crystal  space group  system  theory  remark  result  experiment
ScAlO3 perovskite  Pnma  (100) surface, 5.2 Å film  HISS  doubtful: it includes the strain energy of another functional's geometry  surface energy 1.8 J/m²  -
(110)-oriented tetragonal Co8Ti surface  I4/mmm  10.5-Å-thick slab  PBEsol  -  surface energy 3.0 J/m²  -
triclinic V2Ta2C3  P-1  substitutional Hf impurity at the Ta site (Hf_Ta), site fraction 1/10  HSE06  -  density of states within about 0.4 eV of the Fermi level 0.364 states/eV per atom  -
α-osmium tetraphosphide  -  substitutional Co impurity at the Os site (Co_Os), site fraction 1/6  PBEsol  -  theoretical gap between filled and empty levels 0.000 eV  -
orthorhombic scandium(III) sulfide  Fddd  substitutional vanadium impurity at the Sc site (site 1 of 2), site fraction 1/16  DD-r²SCANH  -  theoretical widest gap near the Fermi level 1.977 eV; theoretical gap between filled and empty levels 1.977 eV; net spin moment of the cell 2 μB; largest spin moment on one atom 1.838 μB  undoped Sc2S3 (Fddd): band gap 2.8 eV
(100)-oriented orthorhombic SnPb4Se5 surface  Immm  4.3-Å-thick slab  r²SCAN  -  mean distance to the nearest neighbour 2.798 Å; distance between the film's outermost nuclei 2.114 Å; shortest distance between two atoms 2.732 Å  -
monoclinic InZnLa  C2/m  -  PBEsol  -  theoretical band gap 0.0 eV  -
(11-20)-oriented rhombohedral AlGaAsSb surface  R3m  4.2-Å-thick slab  PET-MAD-S 1.6 (machine-learned potential)  -  surface energy 0.5 J/m²  -
(001)-oriented monoclinic Mo2V surface  C2/m  8.7-Å-thick slab  LDA  -  work function 5.1 eV  -
orthorhombic GaFe4W2V  Pmmm  -  r²SCAN  doubtful  magnetic moment 0.9 μB per atom  -
monoclinic lanthanum vanadate  P21/c  substitutional P impurity at the vanadium site (P_V), 12.5% P-doped  HSE06  -  lattice constant a 6.686 Å; lattice constant b 7.262 Å; lattice constant c 8.380 Å; mean distance from the doped site to its 4 nearest neighbours 1.542 Å; change in volume per atom -0.861 %  -
trigonal MnTi2Ba3O9  P-3m1  -  PBEsol  -  density 6.418 g/cm³; mean distance to the nearest neighbour 2.116 Å; lattice constant a 5.565 Å; lattice constant c 6.816 Å; mean distance from Ti to its 6 nearest neighbours 1.985 Å  -
(010)-oriented monoclinic Cd4S3Te surface  Cm  10.6-Å-thick slab  r²SCAN+rVV10  -  ionization energy 6.0 eV  -
tetragonal PdSrP  I41md  substitutional B impurity at the P site (B_P), site fraction 1/10  PBEsol  -  substitution energy 2.7 eV  -
Ni2Cu  I41/amd  (101) surface, 10.3 Å film  r²SCAN  -  mean distance to the nearest neighbour 2.417 Å; distance between the film's outermost nuclei 9.915 Å; shortest distance between two atoms 2.320 Å  -
monoclinic Co3IrTe8  C2/m  -  PBEsol  doubtful: it includes the strain energy of another functional's geometry  formation energy -0.1 eV per atom  -
monoclinic Ga4SeS3  C2/m  substitutional In impurity at the Ga site (In_Ga) (site 4 of 4), site fraction 1/24  MACE-MPA-0+D3(BJ) (machine-learned potential)  -  substitution energy 0.4 eV  -
CeS2  Fm-3m  -  r²SCANh  -  theoretical band gap 1.6 eV  -
hexagonal InPd  P6/mmm  substitutional Mg impurity at the In site (Mg_In) (site 2 of 2), site fraction 1/18  r²SCAN  -  density of states within about 0.4 eV of the Fermi level 0.379 states/eV per atom  -
Ta2O5  Cmmm  Na substituting for Ta, 1 in 8  SCAN+rVV10  -  largest spin moment on one atom 0.678 μB  -
tetragonal Al10CuCoW4  P4/mmm  -  HISS  -  density of states within about 0.4 eV of the Fermi level 0.084 states/eV per atom; spin polarisation near the Fermi level -7.26 %; largest spin moment on one atom 1.996 μB  -
K4IBrCl2F4  Amm2  -  HSE06  -  theoretical band gap 3.4 eV  -
tetragonal Pd5CuBa2O8  P-4m2  -  PBEsol+DMFT  -  theoretical band gap 0.0 eV  -
trigonal TiSi3C4  P3m1  substitutional P impurity at the C site (P_C) (site 4 of 8), 12.5% P-doped  r²SCAN  doubtful  net spin moment of the cell 0.253 μB; largest spin moment on one atom 0.092 μB  -